AsNa$_{2}$PRb$_{4}$ (P$\bar{6}$m2) by DFT (r2SCAN) => harmonic mean of the directional hole effective masses 1.011 m_0
LaPtBiO6 (P312) by MACE-MPA-0 (machine-learned potential) => bulk modulus K 116 GPa
GaIn$_{2}$Ir$_{2}$Pd (I4mm) by vdW-DF-cx => electronic DOS in a window of about ±0.4 eV centered on the Fermi energy 0.288 states/eV per atom
SeSnZn (P3m1), on the lattice of HgSnSe by HISS => calculated energy gap 0.00 eV